DFT results

[DFT-PBEsol] InGaO3 (No. 155), Mo(In) defect, substitution level 1/8 (remark: doubtful: the moment doesn't fit the electron count, so bands are partly filled on this k-mesh): total spin moment ms of the cell = 2.897 Bohr magnetons, maximum local spin moment = 2.145 Bohr magnetons
[DFT (LDA)] diamond cubic silicon, In(Si) defect, substitution level 1/54 (remark: doubtful): total spin moment ms of the cell = 0.194 Bohr magnetons, maximum local spin moment = 0.024 Bohr magnetons
[DFT-PBEsol] (010) CdZnF4 surface (No. 65), 14.0 Å slab: γ_surf = 0.42 J m-2
[PET-OMAD-S (machine-learned potential)] Ga2AlAs3 (Imm2), (010) surface, 12.2 Å film: γ_surf = 0.63 J m-2
[PET-OMAD-S (machine-learned potential)] (001) TiAl2 surface (No. 141), 6.1 Å slab: γ_surf = 1.70 J m-2
[DFT (LDA)] (001) rocksalt indium phosphide surface (No. 225), 8.3 Å slab: workfunction = 5.05 eV; vs experiment: InP (zincblende, F-43m): work function = 4.65 eV (5e+15 carriers per cm³, 300 K, n-type, photoemission)
[DFT-PBEsol] SnSiO4 (No. 4), P(O) defect (site 1 of 4), substitution level 1/16: cell parameter a = 5.601 Å, b-axis lattice constant = 4.250 Å, unit-cell parameter c = 7.921 Å, mean dopant–nearest-neighbour distance = 2.224 Å, ΔV_atom/V_atom = 6.918 %
[DFT-PBE] (100) PtCuAl4 surface (No. 97), 6.1 Å slab: DOS within ~0.2 eV of EF = 0.456 states/eV per atom
[MACE-MPA-0 (machine-learned potential)] MoSiC2 (No. 160), C(Mo)^{0} defect, 28-site supercell, all Δμ = 0 relative to the elemental phases: formation energy = 2.85 eV
[DFT (LDA)] (11-20) Ge3C surface (No. 187), 9.0 Å slab (remark: doubtful): workfunction = 4.60 eV
[r2SCAN+rVV10] layered LiCoO2 (R-3m), neutral F interstitial, 28-atom cell, from the pure elements (remark: doubtful: it includes the strain energy of another functional's geometry): formation energy = 1.67 eV
[vdW-DF] (0001) α-quartz silica surface (No. 154), 9.2 Å slab: calculated Eg = 3.60 eV; vs experiment: bulk SiO2 (α-quartz, P3121): band gap = 8.9 eV